Simulation summary

The etch step (*C)2(*CH)CH + H2O(g) → (*C)(*CH)CH(OH) + *CH (H2O breaking the C-C back bond) on (2×1)-reconstructed diamond(100) surface, each dimer carbon bonded to a single H (cell area 1.01 nm²) was studied in r2SCAN+rVV10, where its C-O distance at the transition state (a bond that the reaction forms) equals 2.17 Å, its C-H distance at the transition state (a bond that the reaction forms) equals 1.14 Å, its O-H distance at the transition state (a bond that the reaction breaks) equals 1.88 Å, its C-C distance at the transition state (a bond that the reaction breaks) equals 2.31 Å and its lower bound on the transition state's imaginary frequency equals 384 cm-1.

The etch step (*Si)2(*SiH)Si(OCH3) + HCl(g) → (*Si)2SiCl(OCH3) + *SiH2 (HCl breaking the Si-Si dimer bond) on (2×1)-reconstructed Si(100) surface with each dimer atom capped by a single H (cell area 1.18 nm²) was studied in RPBE//r2SCAN+rVV10 (remark: r2SCAN+rVV10 missed its lab check on barriers), where its activation barrier (from the adsorbed state) equals 1.43 eV, its transition-state energy (relative to the separated reactants) equals 1.38 eV and its reverse barrier equals 1.63 eV.